Calculated properties

## gaseous TeH(SH)
PBE0-D3(BJ) results
d_Te-H (central atom-ligand bond): 1.665 angstrom
d_Te-S (central atom-ligand bond): 2.378 angstrom
IAO net atomic charge on the central tellurium atom: 0.17 e
net Bader charge on the Te center: 0.49 e

## gaseous TeH(CF3)⁺, doublet, cation of: hydrido(trifluoromethyl)tellurium
ωB97X-D3(BJ) results
Te–H interatomic distance: 1.658 angstrom
Te–C interatomic distance: 2.231 angstrom
angle C-Te-H: 91 deg

## gaseous TeH(tBu)
PBE0-D3(BJ) results
d_Te-H (central atom-ligand bond): 1.660 angstrom
d_Te-C (central atom-ligand bond): 2.189 angstrom
IAO net atomic charge on the central tellurium atom: 0.09 e
net Bader charge on the Te center: 0.35 e

## gaseous TeHCl⁻, doublet, anion of: chlorohydridotellurium
ωB97X-D3(BJ) results
Te–H interatomic distance: 1.649 angstrom
Te–Cl interatomic distance: 2.885 angstrom
angle Cl-Te-H: 83 deg